Calculated properties

DFT-PBEsol predicts that BaRa₃F₈ (space group Pm3̄m) has a speed of sound (longitudinal, polycrystalline) of 3.703 km/s, a transverse wave speed cT in a polycrystalline solid of 1.901 km/s and a Debye temperature (elastic) of 231.0 K.

SevenNet-l3i5 (machine-learned potential) gives Zn₆Te₅Se (space group I222) a V/N of 26 Å^3/atom.

BEEF-vdW predicts that Ni₂Sn₂Sb (space group P1̄) has a density of states within about 0.4 eV of the Fermi energy of 0.452 states/eV per atom.

PET-OMAD-S (machine-learned potential) predicts that a neutral Ga-on-Ca antisite (next to 12 Ag and 4 Ca) in Ca₃Ag₈Ga (space group Cm) (relative to the pure elements, supercell of 36 atoms) has a formation enthalpy of 0.8 eV.

DFT-r2SCAN gives a B substitutional on N (4-fold site) in Nb₄N₅ (space group I4/m) (sublattice concentration 1/20) an energy of substitution of 3.0 eV.

DFT (LDA) predicts that an Al substitutional on Ge (site 2 of 6) in Ge₈S₃Se₃Te₂ (space group Cm) (sublattice concentration 1/16) has a calculated electronic gap between occupied and empty levels of 0.000 eV.

DFT-PBEsol gives the (100) surface of Ca3PdZn8 (space group C2/m) (13.1 Å film) a density of states within about 0.2 eV of the Fermi energy of 0.431 states/eV per atom.

DFT-PBEsol gives TaCo₄Al₃(100) (space group I4/mmm) (thickness t = 6.1 Å) an electron work function of 4.9 eV.

TASK predicts that a Si substitutional on As in rock-salt InAs (space group Fm3̄m) (dopant: Si, 3.7%) has a density of states within about 0.4 eV of the Fermi energy of 0.458 states/eV per atom.

DFT-r2SCAN predicts that Rb₂CaBr₄(100) (space group C2/m) (thickness t = 12.2 Å) has an electron affinity of 1.2 eV.

rMS-RPBEl gives Cs₂UBr₆ (space group Fm3̄m) a largest on-site spin moment of 2.132 Bohr magnetons.

DFT-PBEsol predicts that the (10-10) surface of CoAg2Cu3 (space group P-3m1) (9.2 Å film) has a density of states within about 0.2 eV of the Fermi energy of 0.590 states/eV per atom, a spin polarisation near the Fermi level of -47.52 % and a largest on-site spin moment of 1.677 Bohr magnetons.